DFT results

reaction Ru(CH2CHCHCH2)(PhEt)* → Ru(CH2CHCCH2)(PhEt)* + H* on Ru(10-15) precovered with 5.9 NH per nm², 1.69 nm² cell, PhEt: ethylbenzene by harmonic transition-state theory on RPBE//rev-vdW-DF2 (remark: the layer rearranges into a higher form than its reference, and a lower one may exist; the search may have missed a lower arrangement of the layer; may be too fast, as any rise to the separated fragments isn't counted) → log₁₀ of the reaction probability per gas-surface collision at 300 °C, without blocking by the layer -20.9
HCOOH* dissociation to HCO* + OH* on Mo(321) with 1.8 acac/nm² preadsorbed, 1.67 nm² cell, acac: acetylacetonate by harmonic transition-state theory on optB88-vdW//rev-vdW-DF2 (remark: the same calculation in rev-vdW-DF2 missed its lab check on clean surfaces' barriers; the layer has a lower arrangement that the search missed; any barrier to entering the layer is left out) → log₁₀ of the reaction probability per gas-surface collision at 300 °C, without blocking by the layer 0.0